DFT results

CsRb4I2Cl3 (Immm); r²SCAN+D3(BJ)-ATM; CsRb4I5–CsRb4Cl5 mixing energy (Immm endmembers as reference): 30.57 meV/atom